First-principles data

We ran PBE+D3 on MgCdHg3S5 [Imm2] and found that its computed smallest direct gap is 0.410 eV.
When a neutral Co-on-Al antisite in TiCo4Al [F-43m] (24-atom cell, from the pure elements) is calculated with optB86b-vdW (remark: doubtful: it includes the strain energy of another functional's geometry), the formation energy is 1.34 eV.
When HfZrTi2N2 [No. 65] is calculated with PET-OMat-S (machine-learned potential), the lowest optical phonon at the zone centre (negative if imaginary) is 56.86 cm⁻¹.
When a neutral nitrogen-site vacancy (site 4 of 4) in Zr3Ti4N7 [No. 12] (supercell of 42 atoms) is calculated with PBEsol, the mean outward shift of the defect site's first shell of neighbours is 0.055 Å and the largest shift of a host atom is 0.103 Å.
We ran PBEsol+D3(BJ) on a cadmium substitutional on indium in InGaAlAs3 [No. 25] (site fraction 1/4) and found that its computed widest gap near the Fermi level is 0.245 eV and its computed gap between filled and empty levels is 0.000 eV.
When WMoSe4 [No. 51] is calculated with optB88-vdW (remark: doubtful: it includes the strain energy of another functional's geometry), the formation energy is -0.53 eV/atom.
We ran r²SCAN+D3(BJ) on HfSn2S5Se [Cm] and found that its formation energy is -0.94 eV/atom.
We ran PBEsol on a germanium substitutional on aluminum (next to 10 Al and 2 Ni) in NiAl3 (nickel trialuminide) [No. 65] (site fraction 1/24) and found that its density of states within about 0.4 eV of the Fermi level is 0.423 states/eV per atom.